First-principles data

| compound | system | theory | remark | result |
|---|---|---|---|---|
| Ge(111), with one H on each top Ge atom | reaction Ge-H* + Hf(NMe2)4 → Ge-Hf(NMe2)3* + HNMe2 (ligand exchange on a hydrogen-ended surface), 1.25 nm² cell | RPBE//r²SCAN+rVV10 | not checked against measurements | adsorption energy prior to reaction, negative for binding 0.62 eV; net reaction energy including product desorption, from separated reactants to separated products 0.43 eV; reaction energy excluding product desorption (separated reactants to adsorbed products) 0.90 eV; E$_{des}$ (product) -0.46 eV |
| unpassivated, adsorbate-free Si(001) surface, 2×1 | reaction Si3H8(g) → SiH(SiH3)2* + H* (dissociative adsorption) at the two atoms of one dimer (bare Si and bare Si), 2.36 nm² cell | rev-vdW-DF2//r²SCAN+rVV10 | not checked against measurements | adsorption energy prior to reaction, negative for binding -0.78 eV; reaction energy with the separated reactants as the zero of energy, to the product -2.50 eV |
| Si0.5Ge0.5(100)-(2×1), with one F on each dimer atom | etch step F2(g) → F (on a further Si) + F (on its neighbour Ge and a further Si), with the surface's Ge-Si parted (the first reaction of F2 near the Ge-Ge back bond of (*Ge)GeF3; once the site has reacted with 2 F2), 1.22 nm² cell | RPBE//r²SCAN+rVV10 | not checked against measurements; one random arrangement of the alloy | pre-reaction adsorption energy, negative for a bound state 0.32 eV; reaction energy with the separated reactants as the zero of energy -4.87 eV |
| non-crystalline SiO$_{2}$ carrying 4.1 Si-CH$_{3}$ moieties per nm² | etch step (*O)2Si(CH3)2 + H2O(g) → (*O)2Si(CH3)(OH) + CH4(g) (H2O replacing CH3), at the Si that starts bonded to O at 1.64, O at 1.65, C at 1.84 and C at 1.85 Å, whose 1.85 Å bond breaks, 1.45 nm² cell | HSE06-D3(BJ)//r²SCAN+rVV10 with a CCSD(T) cluster correction | not checked against measurements; one patch of a glass that a learned potential made; one site of one small amorphous model | pre-reaction adsorption energy (negative = favorable) -0.33 eV |
| hydroxylated monoclinic HfO$_{2}$ (001) slab, 7.6 bridging OH per nm² | etch step *Hf + *OH + HCl(g) → *Hf-Cl + H2O(g) (HCl turning OH into H2O), 1.06 nm² cell | r²SCAN+rVV10 | not checked against measurements | pre-reaction adsorption energy, negative for a bound state -0.40 eV; reaction energy ΔE = E(separated products) − E(separated reactants) 0.08 eV |
| otherwise H-passivated 4H-SiC(0001) surface with bilayer-high steps | reaction C3H8(g) → CH(CH3)2* + H* (dissociative adsorption; CH(CH3)2 goes to the Si atom and H to the C atom) at an atom of a step's edge and a top atom bonded to it (bare C and bare Si), 2.62 nm² cell | HSE06-D3(BJ)//r²SCAN+rVV10 | not checked against measurements | adsorption energy prior to reaction, negative for binding -0.48 eV; reaction energy with the separated reactants as the zero of energy, to the product -2.83 eV |
| β-ZrF4(100) | ligand transfer F* + Sn(acac)2 → acac* + SnF(acac), which hands acac to a top Zr atom (originally bonded to 6 F), 1.54 nm² cell | HSE06-D3(BJ)//r²SCAN+rVV10 | not checked against measurements | pre-reaction adsorption energy, negative for a bound state -1.73 eV; reaction energy ΔE = E(separated products) − E(separated reactants) -1.22 eV; E(adsorbed products) − E(separated reactants) -2.79 eV; reaction energy of the product desorption step 1.57 eV; net reaction energy including product desorption, relative to the separated reactants, for the lowest-energy surface form found -1.32 eV |
| (110)-oriented rutile TiO$_{2}$ with a bare surface | ligand transfer O* + CCl4 → O-CCl3* + Cl*, which hands Cl to a top Ti atom (originally bonded to 5 O), 1.15 nm² cell | HSE06-D3(BJ)//r²SCAN+rVV10 | not checked against measurements; sensitive to the slab's thickness | pre-reaction adsorption energy, negative for a bound state -0.82 eV |
| bare Ir(111) facet | reaction BH3 → BH2* + H* (dissociative adsorption), 1.02 nm² cell | rev-vdW-DF2//r²SCAN+rVV10 | not checked against measurements | adsorption energy prior to reaction, negative for binding -2.54 eV |
| fluorinated α-Al2O3(0001), with 15.3 F per nm² | ligand transfer F* + HI → I* + HF, which hands I to a top Al atom (originally bonded to 3 O and 3 F), 1.37 nm² cell | HSE06-D3(BJ)//r²SCAN+rVV10 | not checked against measurements | pre-reaction adsorption energy, negative for a bound state -0.24 eV; reaction energy ΔE = E(separated products) − E(separated reactants) 1.54 eV; E(adsorbed products) − E(separated reactants) 1.43 eV; reaction energy of the product desorption step 0.11 eV |
| monolayer h-BN | etch step ClF3(g) → ClF2 (near the surface, with no covalent bond to it) + F (on 1 B), where the ClF2 is held as an anion (ClF3 breaking its Cl-F bond), 1.35 nm² cell | r²SCAN+rVV10 | not checked against measurements | pre-reaction adsorption energy (negative = favorable) -0.42 eV; product energy minus the sum of the isolated reactant energies -0.10 eV |
| hydroxylated (010) surface of β-Ga$_{2}$O$_{3}$ with terminal and bridging OH densities of 5.8 and 5.8 nm⁻², respectively | reaction O-GaMe2* + H2O → O-GaMe(OH)* + CH4 (co-reactant's ligand exchange; following O-H* + GaMe3 → O-GaMe2* + CH4; the grafted Ga is bonded to one O and one OH of the surface), 1.37 nm² cell | RPBE//r²SCAN+rVV10 | not checked against measurements | adsorption energy prior to reaction, negative for binding -0.07 eV; net reaction energy including product desorption, from separated reactants to separated products -0.96 eV; reaction energy from separated reactants to separated products, best site found -1.63 eV; reaction energy excluding product desorption (separated reactants to adsorbed products) -0.89 eV; E$_{des}$ (product) -0.07 eV |
| AlN(10-10) with NH$_{2}$ on every surface Al and H on every surface N, one per atom | reaction N-AlMe(OiPr)* + NH3 → N-Al(NH2)(OiPr)* + CH4 (co-reactant's ligand exchange; following N-H* + AlMe2(OiPr) → N-AlMe(OiPr)* + CH4; the grafted Al is bonded to one N and one NH2 of the surface), 0.93 nm² cell | r²SCAN+rVV10 | not checked against measurements | adsorption energy prior to reaction, negative for binding -0.42 eV; net reaction energy including product desorption, from separated reactants to separated products -0.34 eV; reaction energy from separated reactants to separated products, best site found -1.11 eV; reaction energy excluding product desorption (separated reactants to adsorbed products) -0.58 eV; E$_{des}$ (product) 0.24 eV |
| five-coordinate site of α-AlF$_{3}$(01-12) | ligand transfer F* + Al(CH3)3 → CH3* + AlF(CH3)2, which hands CH3 to a top Al atom (originally bonded to 5 F), 1.92 nm² cell | rev-vdW-DF2//r²SCAN+rVV10 | not checked against measurements | pre-reaction adsorption energy, negative for a bound state -1.63 eV; reaction energy ΔE = E(separated products) − E(separated reactants) 0.62 eV |
| clean 2×1 surface of pseudomorphic Si$_{0.75}$Ge$_{0.25}$(001) with the Si in-plane lattice parameter (in-plane strain −1.0%) | reaction GeH4(g) → GeH3* + H* (dissociative adsorption) at the two atoms of one dimer (bare Si and bare Si), 2.36 nm² cell | rev-vdW-DF2//r²SCAN+rVV10 | not checked against measurements; one random arrangement of the alloy | adsorption energy prior to reaction, negative for binding -0.35 eV; reaction energy with the separated reactants as the zero of energy, to the product -2.10 eV |
| clean InAs(111)B-2×2 | reaction H2S(g) → SH* + H* (dissociative adsorption) at two atoms of one trimer (bare As and bare As), 1.92 nm² cell | ωB97M-V//r²SCAN+rVV10 | not checked against measurements | adsorption energy prior to reaction, negative for binding -0.27 eV |